ScYS3 (Pnma, #62) was studied in DFT (r2SCAN), where its rms displacement along one axis at 0 K (Y) equals 0.044 Å, its rms displacement along one axis at 0 K (Sc) equals 0.046 Å and its rms displacement along one axis at 0 K (S) equals 0.053 Å.
ThAg2Cs2Se4 (C2/m, #12) was studied in r2SCAN+rVV10, where its rms displacement along one axis at 0 K (Cs) equals 0.047 Å, its rms displacement along one axis at 0 K (Ag) equals 0.050 Å, its rms displacement along one axis at 0 K (Th) equals 0.032 Å and its rms displacement along one axis at 0 K (Se) equals 0.045 Å.